Crystal & Symmetry & Theory & Result & observed \\
\hline
MgMn3SeTe3 & C2 & PBEsol & length of lattice vector a 8.590 angstrom; b 12.26 angstrom; unit-cell edge length c 4.285 angstrom; density 4.792 g cm⁻³; average distance from each atom to its closest neighbor 2.584 angstrom; lattice angle β of the conventional cell 90.81 deg & - \\
MgSiO3 post-perovskite & No. 63 & r2SCAN & length of lattice vector a 2.684 angstrom; b 9.080 angstrom; unit-cell edge length c 6.650 angstrom; density 4.114 g cm⁻³; average distance from each atom to its closest neighbor 1.843 angstrom; shortest center-to-vertex distance in the Mg coordination polyhedron 2.026 angstrom & MgSiO3 (enstatite, Pbca): density 3.19 g/cm³ (initial density before shock) \\